Computed values

formula, space group, case, theory, DOS within ~0.2 eV of E_F [states/eV per atom]
Ca2Ag, I4/mcm, -, r2SCAN+SOC, 0.720
Mg3Au2Zn2, No. 65, "(110) surface, 11.9 Å thick layer", optPBE-vdW, 0.406